First-principles data

With DFT (PBE), we obtain for HfNbO4 (Pc) a mean bond length between the Nb site and its 6 nearest neighbours of 2.107 angstrom.
Calculations on NbZrTiN3 (P3m1) with DFT (PBEsol) (remark: doubtful) yield a mean bond length between the Nb site and its 6 nearest neighbours of 2.194 angstrom.
Calculations on NbZrTi2O8 (Imm2) with DFT (PBE) (remark: doubtful) yield a mean bond length between the Nb site and its 6 nearest neighbours of 2.013 angstrom.
Calculations on Hf2TiNbO8 (P2) with DFT (PBEsol) yield a mean bond length between the Nb site and its 6 nearest neighbours of 2.003 angstrom.
With DFT (PBE), we obtain for WNb2SnS8 (C2/m) a mean bond length between the Nb site and its 6 nearest neighbours of 2.477 angstrom.
Calculations on W2NbS4Se2 (Cm) with PBE+D3(BJ) yield a mean bond length between the Nb site and its 6 nearest neighbours of 2.454 angstrom.
With PBE+D3(BJ), we obtain for Nb4S7Se (Cm) a mean bond length between the Nb site and its 6 nearest neighbours of 2.482 angstrom.
With DFT (r2SCAN), we obtain for NbTiCN (Cm) a mean bond length between the Nb site and its 6 nearest neighbours of 2.211 angstrom.